formula  symmetry  case  theory  remark  result  expt.
WMo3S8  P-6m2  +1.5% uniaxial strain along [11-20]  PBE+D3(BJ)  -  volume 17.5 Å³ per atom  -
Ru2TaW  Pmmm  -  DFT (PBEsol)  -  lowest optical phonon at the zone centre (negative if imaginary) 65.14 cm⁻¹  -
NiSb  Fm-3m  -  DFT (PBEsol)  -  energy of formation 0.14 eV per atom  NiSb (P63/mmc): formation enthalpy -20 kcal/mol, or -0.434 eV/atom (298 K)
GaMnPtRu  F-43m  -  DFT (PBEsol)  -  density of states within about 0.2 eV of the Fermi level 0.613 states/eV per atom; mean Fermi velocity 1.999 10⁵ m/s; spin polarisation near the Fermi level 90.87 %; largest spin moment on one atom 3.343 μB  -
CaCd2P2  P-3m1  +2% biaxial strain in the (0001) plane, other dimensions held  DFT (PBEsol)  doubtful  mean electron mass 0.15 electron masses  -
CdMgO2  P4/nmm  -  DFT-LDA  -  volume 11.3 Å³ per atom  -
HfZrGe2O8  I-4  +1% biaxial strain in the (100) plane  HSE06@PBE  -  theoretical band gap 5.77 eV  -
Li2MoO6Zr  R3  -  DFT (PBE)  -  hole mass (harmonic mean over directions) 2.149 m_e  -
SSe3Zn4  Cm  -  HSE06@PBE  -  theoretical smallest direct gap 2.546 eV  -
Cu2MgS4Si  P-3m1  -  r2SCAN meta-GGA  doubtful: it includes the strain energy of another functional's geometry  energy of formation -0.45 eV per atom  -
As2FePdSe2  P21  +1.5% shear strain between [100] and [010]  PET-OMAD-S (machine-learned potential)  -  energy relative to the unstrained cell 0.812 meV/atom; shear stress 1.018 GPa  -
rutile VO2  P42/mnm  +1.2% biaxial strain in the (110) plane  DFT (PBEsol)  -  net moment 0.33 μB per atom  -
CoO3Sb  P4mm  -  rev-vdW-DF2  -  net moment 0.00 μB per atom  -
GeIn2Te4  -  sheet  WC  -  density of states within about 0.2 eV of the Fermi level 0.229 states/eV per atom  -
TiGeO4  P21/c  -1.5% uniaxial strain along [100]  DFT (PBEsol)  without LO-TO splitting  top optical phonon 800 cm⁻¹  -
CuF2Li  P4/mmm  -  PBEsol+D3(BJ)  doubtful: it relaxed to a cell whose proportions differ from the given one's by over 8%  theoretical band gap 0.00 eV  -